r²SCAN molecular dynamics gives the recoil ejection of AsCl from the surface of bare GaAs(110) + 1.5 Cl/nm² (recoil: 6.19 eV to whole AsCl, direction: outward normal, As-Ga bonds to surface: 3, depth of group's As below highest atom: 1.99 Å, cell: 1.35 nm², temperature: 0 K, one trajectory) a height gain of the AsCl after 201.25 fs of 3.51 Å and a height gain of the AsCl after 277.16 fs of 4.00 Å.